DFT results

According to r2SCAN, Sr2InSn in P21/m has a mean net atomic charge of Sr from Bader analysis of 1.35 e, a mean net atomic charge of In from Bader analysis of -1.14 e and a mean net atomic charge of Sn from Bader analysis of -1.55 e.
At the r2SCAN level, Y3Zn3Ge in Imm2 shows a nearest-neighbour Zn–Ge distance of 2.45 Å, a Zn–Zn nearest-neighbor distance of 2.49 Å, a nearest-neighbour Y–Zn distance of 3.00 Å and a nearest-neighbour Y–Ge distance of 3.04 Å.
At the r²SCAN+SOC level, Co2Sn3Te3 in R-3 shows a valence-band spin splitting Δ_v of 0.00 meV, a valence-band spin-splitting coefficient α of 0.00 eV Å, a magnitude of the conduction-band spin splitting of 0.00 meV and a conduction-band spin-splitting coefficient α of 0.00 eV Å.
According to r²SCAN+rVV10, Cs2TlCd2Cl7 in I4/mmm has a V_zz at the Cs nucleus of -1.61 ×10²¹ V/m², a Cs quadrupolar asymmetry parameter η_Q of 0.00, a magnitude of the Cs quadrupole coupling constant of 0.134 MHz, a frequency of the uppermost Cs NQR line of 0.029 MHz, a V_zz at the Tl nucleus of 0.22 ×10²¹ V/m² and a Tl quadrupolar asymmetry parameter η_Q of 0.00.